First-principles data

SiWO5 (C2/c), point defect In_Si, 1 of 4 replaced by rev-vdW-DF2+U => calculated widest gap near the Fermi level 2.547 eV, calculated gap between filled and empty levels 0.000 eV
Sr3GeO5 (P-43m), Al substituting for Ge, 1 in 4 by HISS => calculated widest gap near the Fermi level 4.194 eV, calculated gap between filled and empty levels 0.000 eV, net spin moment of the cell 1 μB, largest spin moment on one atom 0.253 μB
ordered GeS0.25Te0.75 (Cm), neutral point defect Vac_S (site 1 of 2), 32-atom simulation cell by hybrid DFT (HSE06) => calculated widest gap near the Fermi level 0.653 eV, calculated gap between filled and empty levels 0.653 eV
BaMoO4 (I4_1/amd), point defect W_Mo, 1 of 8 replaced by DD-RSH-CAM => calculated widest gap near the Fermi level 7.783 eV, calculated gap between filled and empty levels 7.783 eV; vs measured: undoped BaMoO4 (scheelite, I41/a): optical gap = 4.47 eV (powder, ball-milled 30 min at 850 rpm, crystallite size 27 nm, UV-Vis absorption)